First-principles data

We ran RPBE on r2SCAN geometries on solute Y atoms in AlSc (Pm-3m, cubic) (rich limits set by the pure elements or spontaneous vacancies, ignoring other compounds) (remark: the same calculation in r2SCAN missed its lab check; this route is in doubt) and found that its equilibrium activation energy Q for diffusion via Sc vacancies in the Sc-rich limit, measured from its lowest-energy site is 2.37 eV, its equilibrium activation energy Q for diffusion via Al vacancies in the Sc-rich limit, measured from its lowest-energy site is 3.09 eV, its equilibrium activation energy Q for diffusion via Sc vacancies in the Al-rich limit, measured from its lowest-energy site is 1.50 eV and its equilibrium activation energy Q for diffusion via Al vacancies in the Al-rich limit, measured from its lowest-energy site is 5.68 eV.